crystal	symmetry	system	theory	result
monoclinic Hf₂Co₃Ni₄	C2/m	-2.4% (010) biaxial strain	SevenNet-l3i5 (machine-learned potential)	strain energy E_s 12.92 meV/atom; average in-plane stress (tensile positive) -6.789 GPa
NbCoNiAl	F-43m	-1.5% biaxial strain in the (001) plane, other dimensions held	SevenNet-l3i5 (machine-learned potential)	strain energy E_s 6.682 meV/atom; average in-plane stress (tensile positive) -5.563 GPa
monoclinic TiMo₄	C2/m	+3% (010) biaxial strain	SevenNet-l3i5 (machine-learned potential)	strain energy E_s 16.74 meV/atom; average in-plane stress (tensile positive) 5.424 GPa
rhombohedral Au₄In₃Sn₃Sb₂	R3m	(0001)-plane biaxial strain: +1%, cell clamped out of plane	PET-OMAD-S (machine-learned potential)	strain energy E_s 1.915 meV/atom; average in-plane stress (tensile positive) 1.249 GPa
triclinic Sn₄SiCGe₄	P1	+1% (001) biaxial strain	r²SCAN	strain energy E_s 1.756 meV/atom; average in-plane stress (tensile positive) 1.294 GPa
orthorhombic SrCaZnP₂	Cmc2₁	-1% (001) biaxial strain	GGA-PBEsol	strain energy E_s 1.780 meV/atom; average in-plane stress (tensile positive) -1.222 GPa
delafossite ScCuO₂	R3̄m	+1.5% (0001) biaxial strain	rigid-ion Morse (force field)	strain energy E_s 4.614 meV/atom; average in-plane stress (tensile positive) 3.773 GPa
trigonal Zn₃STe₂	P3m1	+1% uniaxial deformation along [11̄00], cell otherwise fixed	SevenNet-0+D3(BJ) (machine-learned potential)	strain energy E_s 0.553 meV/atom; σ_uniaxial (tensile > 0) 0.684 GPa
cubic CrIr₇	Fm3̄m	(111)-plane biaxial strain: +3%, cell clamped out of plane	PET-OMat-S (machine-learned potential)	strain energy E_s 56.39 meV/atom; average in-plane stress (tensile positive) 19.57 GPa
monoclinic ordered Zr₂Te₂.₅S₀.₅	C2/m	-3% (010) biaxial strain	PET-OMAD-S (machine-learned potential)	strain energy E_s 17.98 meV/atom; average in-plane stress (tensile positive) -4.066 GPa
TiCo8	I4/mmm	-2.4% uniaxial strain along [001], other dimensions held	PET-OMat-S (machine-learned potential)	strain energy E_s 4.990 meV/atom; σ_uniaxial (tensile > 0) -5.948 GPa
rutile stannic oxide	P4₂/mnm	+0.8% [110] uniaxial strain	GGA-PBEsol	strain energy E_s 0.709 meV/atom; σ_uniaxial (tensile > 0) 2.615 GPa